Bi2Sb2S3Te3 [Cm] | PET-OMAD-S (machine-learned potential) | formation energy -0.2 eV/atom
monoclinic Hg2Mg [C2/m, monoclinic] | PBE (remark: doubtful: it includes the strain energy of another functional's geometry) | formation energy -0.2 eV/atom [measured: Hg2Mg (I4/mmm): formation enthalpy -60.5 kJ/mol (298 K, Knudsen effusion mass spectrometry)]